HSE06 on r2SCAN+rVV10 geometries run on (Ca, Ta) co-doped layered hexagonal GaN with 33.3% Ca and 16.7% Ta on the cation sites, layers held flat, stress-free, one quasi-random Ga24Ca16Ta8N48 cell (remark: not checked against measurements) finished: energy relative to the wurtzite phase = 123.6 meV per formula unit
r2SCAN+rVV10 run on rs-GaN with 33.3 cation% Sc, stress-free, one quasi-random Ga32Sc16N48 cell (remark: this method missed its lab check) finished: energy relative to the wurtzite phase = 323.9 meV per formula unit